DFT results

compound & symmetry & method & remark & formation energy [eV/atom] \\
\hline
Nb$_{2}$Fe$_{3}$Sn$_{2}$ & R3m & PET-OMat-S (machine-learned potential) & - & -0.1 \\
Ag2CdSnSe3Te & Ama2 & PET-OMat-S (machine-learned potential) & - & -0.3 \\
LiTaS$_{3}$ & R3c & HSE06 & - & -1.0 \\
Mo$_{2}$VSe$_{6}$ & C2/m & optB88-vdW & doubtful: it includes the strain energy of another functional's geometry & -0.6 \\